Simulation summary

CoPtSi₂ (space group Pmc2₁) by vdW-DF-C09 => energy of formation -0.66 eV per atom
SrRhCoSnSi (space group Imm2) by DFT-r2SCAN => energy of formation -0.54 eV per atom
Co₂PtAl₄ (space group R3̄m) by MACE-MPA-0 (machine-learned potential) => energy of formation -0.63 eV per atom
Ni₂CoCuSn₄ (space group P3̄m1) by DFT (LDA) (remark: doubtful: it includes the strain energy of another functional's geometry) => energy of formation -0.20 eV per atom